HSE06 on r2SCAN geometries predicts that a Ga atom (bonded to 4 O; 3.55 Å from the defect) at an O vacancy holding one H (charge -1; as H on metal; the missing O was bonded to 3 In; nearest metals In at 1.6 Å, In at 2.1 Å, In at 2.2 Å, Ga at 2.9 Å and Ga at 3.5 Å) in non-crystalline InGaZnO₄ formed by cooling at 3 kelvin per picosecond (remark: such values missed their lab check; a learned potential made the glass; metals trap two of the electrons, and in HSE06 such forms are almost never as stable as charge +1; the sign means little, as η is near 1) has a quadrupole coupling C_Q of ⁷¹Ga of 22.9 MHz.